According to HSE06, a complex of Al incorporated on the Si sublattice and P incorporated on the Si sublattice in 4H-silicon carbide (in its lowest form at each charge) (remark: not checked against measurements) has a lowest principal value of the elastic dipole (positive if it expands the crystal) (charge 0) of 0.4 eV, a middle principal value of the elastic dipole (positive if it expands the crystal) (charge 0) of 1.0 eV and a highest principal value of the elastic dipole (positive if it expands the crystal) (charge 0) of 2.2 eV. At the HSE06 level, a complex of C incorporated on the Si sublattice and K at an interstitial site in quartz (silicon dioxide) (P3₂21) (in its lowest form at each charge) (remark: depends on the cell's size; not checked against measurements) shows a lowest principal value of the elastic dipole (positive if it expands the crystal) (charge +1, Fermi level at the valence band top) of -7.6 eV, a middle principal value of the elastic dipole (positive if it expands the crystal) (charge +1, Fermi level at the valence band top) of -6.0 eV and a highest principal value of the elastic dipole (positive if it expands the crystal) (charge +1, Fermi level at the valence band top) of 2.0 eV.